{"formula": "SrSn2Te3", "sg": "P-3m1", "xc": "PET-OMat-S (machine-learned potential)", "cell volume per atom [A^3/atom]": 34.9}
{"formula": "GaBiO4", "sg": "Cmmm", "xc": "GGA-PBEsol", "B_0 [GPa]": 168}
{"formula": "Al2CuMo", "sg": "P4/mmm", "xc": "PET-OMat-S (machine-learned potential)", "remark": "without LO-TO splitting", "ω_max(Γ) [cm-1]": 312}
{"formula": "Ta2VMo", "sg": "Fm-3m", "xc": "AM05", "D(E) averaged from about 0.2 eV below to about 0.2 eV above E_F [states/eV per atom]": 1.228, "mean magnitude of the group velocity on the Fermi surface [10⁵ m/s]": 5.095}